According to RPBE, fcc Cu symmetric tilt Σ5 (310)/[001] GB with Al solute (1 solute atom per 0.81 nm²) (remark: the same calculation in r2SCAN missed its lab check) has a solute binding energy at the most stable site relative to a substitutional site in bulk Cu, negative if bound of -0.10 eV.